Formula & Space group & Case & Theory & Remark & Result \\
\hline
β-ZrF4(-111) & - & ligand transfer F* + AlCl(CH3)2 → Cl* + AlF(CH3)2, which hands Cl to a top Zr atom (originally bonded to 6 F), 1.80 nm² cell & ωB97M-V//r2SCAN+rVV10 & not checked against measurements & E_ads before reaction (negative = bound) -1.34 eV; net reaction energy including product desorption, relative to the separated reactants 0.08 eV; energy change from the separated reactants to the products as adsorbed, desorption not included -1.40 eV; energy change on desorption of the gaseous product 1.48 eV \\
CHOH/Mo(110) with 2.3 acac nm⁻² preadsorbed & - & 1.75 nm² cell, acac: acetylacetonate & optB88-vdW//rev-vdW-DF2 & the same calculation in rev-vdW-DF2 missed its lab check on clean surfaces; the layer has a lower arrangement that the search missed & formation energy taking CH4(g), H2O(g) and H2(g) as reference states 1.05 eV \\
amorphous indium gallium oxide with an atomic In:Ga ratio of 1:5 & - & O atom (bonded to 1 In and 2 Ga; 2.55 Å from the defect) at an O vacancy (charge +2; the missing O was bonded to 3 Ga; nearest metals Ga at 1.9 Å, Ga at 2.2 Å, Ga at 2.8 Å, Ga at 3.0 Å and Ga at 3.3 Å) & LAK on r2SCAN geometries & such values missed their lab check; a learned potential made the glass; includes a lasting rearrangement of the glass & C_Q(¹⁷O) 3.30 MHz \\
a-HfOF2 & - & ligand transfer F* + SiHCl(CH3)2 → Cl* + SiHF(CH3)2, which hands Cl to a top Hf atom (originally bonded to 6 F), simulation cell with a 1.39 nm² cross-section parallel to the surface & ωB97M-V//r2SCAN+rVV10 & r2SCAN+rVV10 missed its lab check on barriers; a higher saddle may lie on the way; a more strongly bound state lies off this path; one site of one small amorphous model; the barrier may be largely the molecule's release from another site & highest overall barrier between any state and a later state, with the desorption step counted 1.04 eV \\
Si vacancy near the interface of nitrided SiO2 on Si0.75Ge0.25(110) strained to Si & - & 2.7 Å deep in Si0.75Ge0.25 from interface 1, site coordinated by 2 Ge and 2 Si & DFT-r2SCAN & one site in one model; a nearby site is lower; a lower state of another sort isn't counted; the defect moves or rebonds away from this site; includes a wider rearrangement of the stack; its rebonding leaves an atom further out short of a bond; not converged with the cell's size; the same calculation in HSE06 missed its lab check & Hubbard U of the defect level, U_eff, with q = +1 as the middle charge state 0.47 eV; Hubbard U of the defect level, U_eff, with q = 0 as the middle charge state 0.56 eV \\
bare GaN(10-10) & - & surface Ga atom (bonded to 3 N, and to 2 F of the adsorbate; level with the adsorbate-free surface's top heavy atom) beside intact adsorbed MoF6, coverage 1.01 per nm² & r2SCAN ΔSCF on r2SCAN+rVV10 geometries & its lab check passed, but had no case like this; its calibration, in a metal, may not carry over & Ga 2p3/2 binding energy (referenced to the vacuum level of the adsorbate-free surface, calibrated to one measured line) 1122.81 eV \\
fluorinated monoclinic HfO2(-111), with 18.3 F per nm², after 4.6 exchanges per nm² of O for 2 F & - & one impact of a neutral 50 eV Ar atom, incident along the normal, aimed at a point 0.1 Å from the highest Hf atom, on a line that passes 1.35 Å from F 1.2 Å above the top and 1.67 Å from F 1.0 Å above the top, slab at 0 K, depths below the host's highest atom, negative above it & r2SCAN molecular dynamics & one trajectory, not a mean & projectile's kinetic energy 0.8 fs into the simulation 50.02 eV; projectile's kinetic energy 5 fs into the simulation 49.96 eV; projectile's kinetic energy 9.2 fs into the simulation 49.25 eV; projectile's kinetic energy 13.5 fs into the simulation 45.20 eV; projectile's kinetic energy 18.1 fs into the simulation 32.71 eV; projectile's kinetic energy 23.7 fs into the simulation 1.83 eV \\
amorphous Si36O75H6 cell representing SiO2 with one OH per six silicon atoms & - & reaction Si-OH + H2S → Si-SH + H2O of one molecule with one Si-OH bond, at one 1.61 Å bond picked for a low transition state, with the attacked Si bonded to 4 O, and the leaving O to 1 H and 1 Si at an angle of 119° to the bond, with the molecule beside it, before it reacts & r2SCAN+rVV10 & the glass is a bond-switching model & Bader charge on Si at the site of attack 3.26 e; atoms-in-molecules (AIM) net charge of the leaving oxygen -1.45 e; net Bader charge on the reacting molecule's S 0.04 e; QTAIM charge of the transferred H atom -0.02 e \\
TeZn & F-43m & Ge incorporated on the Te sublattice, charge state -2 & DFT-HSE06 & - & Ge–Zn distance to the 4 nearest Zn neighbors 2.37 Å; Ge–Zn bond-stretching force constant (4 nearest Zn neighbours) 7.2 eV/Å² \\
amorphous In-Ga oxide (In:Ga = 1:2) & - & O atom (neighbours Ga at 1.85 Å (which has 4 O), Ga at 1.89 Å (4 O), Ga at 1.99 Å (4 O); 2.43 Å from the defect) at an O vacancy holding one H (charge 0; as H on metal; the missing O was bonded to 3 Ga; nearest metals Ga at 1.6 Å, Ga at 1.9 Å, Ga at 2.3 Å, In at 3.3 Å and In at 3.7 Å) & DFT-r2SCAN & a learned potential made the glass; it may ionize in a larger cell; this form is never the stable one in HSE06 & spin-up minus spin-down s-electron count in the atomic PAW sphere 0.010 electrons; p-orbital spin population in the atom's PAW sphere 0.035 electrons \\
gaseous B(OiPr)2 & - & name: diisopropoxoboron & binary-encounter-Bethe (BEB) theory on G0W0 levels//ωB97X-D3(BJ) & not checked against measurements & Maxwellian electron-impact ionization rate coefficient at Te = 2 eV 4.9e-16 m³/s; Maxwellian electron-impact ionization rate coefficient at Te = 3 eV 3.8e-15 m³/s; Maxwellian electron-impact ionization rate coefficient at Te = 5 eV 2.6e-14 m³/s; Maxwellian electron-impact ionization rate coefficient at Te = 10 eV 1.4e-13 m³/s \\
Zn_In-substituted γ-InSe (R3m) at an Zn fraction of 6.25% on the In site, 1.1×10²¹ cm⁻³ & - & bulk layered crystal, periodic array of neutral dopants, site beside 3 Se and 1 In (in its layer's lower half, along z), at the undoped r2SCAN+rVV10 lattice, a competing form, moved to the site beside 3 Se and 1 In (in its layer's upper half, along z), site symmetry 3m & r2SCAN+rVV10 & not checked against measurements & energy referenced to the most stable defect geometry with local symmetry 3m 0.01 eV; mean nearest-neighbour distance of zinc 2.516 Å; shortest bond length around Zn 2.467 Å; longest Zn nearest-neighbor bond length 2.664 Å; displacement Δr of Zn relative to the host lattice site 0.14 Å \\